DFT results

plasma-free ALD of Rh metal on Rh(111) with [RhCl(PF3)2]2 and CH3CH2OH, doses: 10 Pa for 2 s then 100 Pa for 10 s, with 5 s purges / a mean-field microkinetic model on optB88-vdW//rev-vdW-DF2 (worse than guessing on published processes) (remark: this model missed its lab check; no growth of Rh; that may be false, as this functional puts deposition too far uphill) / net Rh atom uptake per ALD cycle at 100 °C: 0.00 atoms/nm² / net Rh atom uptake per ALD cycle at 200 °C: 0.00 atoms/nm² / net Rh atom uptake per ALD cycle at 300 °C: 0.025 atoms/nm²